Calculated properties

Compound & Symmetry & Case & Theory & Remark & Result \\
\hline
TiSnS & No. 156 & - & PBE & - & minimum optical phonon frequency ω_min at the Γ point (imaginary modes negative) 71.66 cm-1 \\
CrRh2O4 & No. 227 & - & MACE-MPA-0 (machine-learned potential) & - & minimum optical phonon frequency ω_min at the Γ point (imaginary modes negative) 103.2 cm-1 \\
alpha-titanium & No. 194 & - & GFN1-xTB (tight binding) & - & minimum optical phonon frequency ω_min at the Γ point (imaginary modes negative) 152.2 cm-1 \\
Co2ZrSi2 & No. 139 & uniaxial strain ε = -2.25% along [110] & PBEsol & - & minimum optical phonon frequency ω_min at the Γ point (imaginary modes negative) 171.9 cm-1 \\
TaPtS4 & - & sheet, +4.5% biaxial strain in its plane & r2SCAN & - & minimum optical phonon frequency ω_min at the Γ point (imaginary modes negative) -62.16 cm-1 \\
Mg3PAs & No. 25 & biaxial ε_∥ = +2%, (001) plane & PBEsol & - & minimum optical phonon frequency ω_min at the Γ point (imaginary modes negative) 103.2 cm-1 \\
NaAgHgTe2 & No. 115 & - & AM05 & - & minimum optical phonon frequency ω_min at the Γ point (imaginary modes negative) 26.77 cm-1 \\
MgZnTe2 & P3m1 & -0.8% biaxial strain in the (0001) plane & PBEsol & - & minimum optical phonon frequency ω_min at the Γ point (imaginary modes negative) 37.02 cm-1 \\
Ge3Si5 & No. 156 & biaxial ε_∥ = -1%, (0001) plane & PET-MAD-S 1.6 (machine-learned potential) & - & minimum optical phonon frequency ω_min at the Γ point (imaginary modes negative) 68.23 cm-1 \\
ScInO3 & Pm-3m & - & SevenNet-0 (machine-learned potential) & - & minimum optical phonon frequency ω_min at the Γ point (imaginary modes negative) -229.8 cm-1 \\
CsSbNb2O7 & P4/mmm & - & MACE-MPA-0 (machine-learned potential) & - & minimum optical phonon frequency ω_min at the Γ point (imaginary modes negative) -241.2 cm-1 \\
AsSbSeTe2 & - & sheet & MACE-MPA-0 (machine-learned potential) & - & minimum optical phonon frequency ω_min at the Γ point (imaginary modes negative) 38.27 cm-1 \\
In2Ga2P3Sb & No. 8 & - & PBEsol & - & minimum optical phonon frequency ω_min at the Γ point (imaginary modes negative) 32.77 cm-1 \\
AgCuAl2 & No. 187 & biaxial ε_∥ = -1%, (0001) plane & PBEsol & - & minimum optical phonon frequency ω_min at the Γ point (imaginary modes negative) 73.00 cm-1 \\
Cd2HgS2Se & No. 156 & +1.6% biaxial (0001) strain at constant perpendicular cell length & PBE & - & minimum optical phonon frequency ω_min at the Γ point (imaginary modes negative) 27.55 cm-1 \\
SnGe2S3 & No. 139 & lattice fixed to that of SnGe2Se3 & PBEsol & - & minimum optical phonon frequency ω_min at the Γ point (imaginary modes negative) -134.0 cm-1 \\
ZrSi6C7 & I-4m2 & - & PET-OMat-S (machine-learned potential) & - & minimum optical phonon frequency ω_min at the Γ point (imaginary modes negative) 83.48 cm-1 \\
MgLaLuSe4 & No. 107 & - & MACE-MPA-0 (machine-learned potential) & - & minimum optical phonon frequency ω_min at the Γ point (imaginary modes negative) -77.66 cm-1 \\
B4N3As & No. 187 & lattice fixed to that of B4N3P & GFN1-xTB (tight binding) & doubtful: it relaxed to a cell whose proportions differ from the given one's by over 8% & minimum optical phonon frequency ω_min at the Γ point (imaginary modes negative) -914.0 cm-1 \\
Ge5Si & P3m1 & +2% biaxial strain in the (0001) plane, other dimensions held & PBEsol & - & minimum optical phonon frequency ω_min at the Γ point (imaginary modes negative) 55.27 cm-1 \\
SiGe & No. 156 & at 4 GPa & PET-MAD-S 1.6 (machine-learned potential) & - & minimum optical phonon frequency ω_min at the Γ point (imaginary modes negative) 59.37 cm-1 \\
Hf2S3Se & - & 2D sheet, +1.5% in-plane uniaxial strain perpendicular to the shortest lattice vector & PET-OMat-S+D3(BJ) (machine-learned potential) & - & minimum optical phonon frequency ω_min at the Γ point (imaginary modes negative) 48.24 cm-1 \\
4H-germanium & - & biaxial ε_∥ = +1.5%, (0001) plane & GFN1-xTB (tight binding) & - & minimum optical phonon frequency ω_min at the Γ point (imaginary modes negative) 41.36 cm-1 \\
Ag5FCl4 & I4/mmm & - & GFN1-xTB (tight binding) & - & minimum optical phonon frequency ω_min at the Γ point (imaginary modes negative) -51.23 cm-1 \\
InAl2P2As & I-4m2 & - & GFN1-xTB (tight binding) & - & minimum optical phonon frequency ω_min at the Γ point (imaginary modes negative) 58.76 cm-1 \\
MgCuO2 & No. 187 & - & PBE & - & minimum optical phonon frequency ω_min at the Γ point (imaginary modes negative) 204.8 cm-1 \\
SrFCl & No. 216 & - & PET-OMAD-S (machine-learned potential) & - & minimum optical phonon frequency ω_min at the Γ point (imaginary modes negative) 107.0 cm-1 \\
Mg3O2Te & No. 164 & - & SevenNet-0 (machine-learned potential) & doubtful: it relaxed to a cell whose proportions differ from the given one's by over 8% & minimum optical phonon frequency ω_min at the Γ point (imaginary modes negative) 54.73 cm-1 \\
YPaO4 & No. 141 & biaxial ε_∥ = +4.5%, (001) plane & r2SCAN & - & minimum optical phonon frequency ω_min at the Γ point (imaginary modes negative) 85.33 cm-1; mean high-frequency relative permittivity 5.068; long-wavelength index of refraction (isotropic average) 2.251; Δn (n_e − n_o) -0.008 \\
KBeN & Cmce & - & PBEsol & - & minimum optical phonon frequency ω_min at the Γ point (imaginary modes negative) 79.49 cm-1 \\
HfZrS4 & - & sheet, +1.6% uniaxial strain along a shortest lattice vector & PBEsol & - & minimum optical phonon frequency ω_min at the Γ point (imaginary modes negative) 57.18 cm-1 \\
MgCdZn2Te4 & No. 6 & - & PBEsol & - & minimum optical phonon frequency ω_min at the Γ point (imaginary modes negative) 23.38 cm-1 \\